We ran a mean-field microkinetic model on rev-vdW-DF2 (worse than guessing on published processes) on thermal ALD of Ru on Ru(10$\bar{1}$1) from Ru(2,3-dimethylbutadiene)(CO)$_{3}$, followed by CH$_{3}$OH (doses: 10 Pa for 2 s then 100 Pa for 10 s, with 5 s purges, dmbd: 2,3-dimethylbutadiene) (remark: this model missed its lab check; the precursor already loosens a ligand as it lands; the model has no sink for the precursor's carbon, so any that stays limits growth; no growth of Ru, with solid C favoured; that may be false, as this functional puts deposition too far uphill) and found that its net Ru growth per cycle (100 °C) is 0.00 atoms/nm², its net Ru growth per cycle (200 °C) is 0.00 atoms/nm², its net Ru growth per cycle (300 °C) is 0.00 atoms/nm² and its net Ru growth per cycle (400 °C) is 0.00 atoms/nm².